First-principles data

Within optB88-vdW//rev-vdW-DF2, SiF* dissociation to F* and Si* on the Ru(0001) surface (remark: not checked against measurements) is found to have a reaction energy (each species adsorbed separately) of 1.24 eV. Within RPBE//rev-vdW-DF2, the conversion of adsorbed BH₃ and adsorbed fluorine into adsorbed BH₂ and adsorbed HF on Mo(111) (remark: not checked against measurements) is found to have a reaction energy (each species adsorbed separately) of 1.28 eV. Within RPBE//r2SCAN+rVV10, the reaction O-H* + O-SiHCl2* → (O)2SiHCl* + HCl (later ligand exchange; following O-H* + SiHCl3 → O-SiHCl2* + HCl; the grafted Si is bonded to one O of the surface) on amorphous SiO₂ with 4.1 OH/nm² (periodic surface cell, 1.45 nm²) (remark: not checked against measurements; one patch of a glass that a learned potential made) is found to have a reaction energy (to the separated products) of 0.14 eV, a reaction energy (to the adsorbed products, before desorption) of 0.10 eV and a desorption energy of the gaseous product of 0.05 eV. Within HSE06-D3(BJ)//r2SCAN+rVV10 with a CCSD(T) cluster correction, the reaction CH3* + H* → CH4(g) (recombinative desorption) at the two atoms of one dimer (Si-CH3 and Si-H) on otherwise H-terminated Si(001)-(2×1) (periodic surface cell, 2.36 nm²) (remark: not checked against measurements) is found to have a reaction energy (to the separated products) of 1.96 eV, a reaction energy (to the adsorbed products, before desorption) of 1.81 eV and a desorption energy of the gaseous product of 0.16 eV. the dissociation of adsorbed SiH(CH₃)₃ into adsorbed Si(CH₃)₃ and H on Ir(111) was studied in RPBE//rev-vdW-DF2 (remark: not checked against measurements), where its reaction energy (each species adsorbed separately) equals -1.08 eV. Within rev-vdW-DF2//r2SCAN+rVV10, the reaction MoOCl4 → MoOCl3* + Cl* at a full inhibitor layer of acetylacetone (enol) (bound by Hacac → C5H7O2* + ½ H2; 2.7 per nm²), less one molecule per cell, on clean W(110) (simulation cell cross-section 1.48 nm²) (remark: not checked against measurements; other bonds change too) is found to have a reaction energy (from the separated reactants to the adsorbed products) of -5.59 eV. Within rev-vdW-DF2, the reaction SiCl3I* → SiCl2I* + Cl* on Si-terminated MnP-type RhSi(011) (axes b < a < c) (remark: not checked against measurements) is found to have a reaction energy (each species adsorbed separately) of -1.47 eV. Within r2SCAN+rVV10//rev-vdW-DF2, the reaction (Cp)* → cyclo[CCHCHCHCH]* + H* on Rh(111) precovered with 9.9 O per nm² (1.01 nm² cell) (remark: not checked against measurements; the layer rearranges into a higher form than its reference, and a lower one may exist; the search may have missed a lower arrangement of the layer; the slab's lower magnetic state isn't used) is found to have a reaction energy (each species adsorbed separately) of 1.32 eV.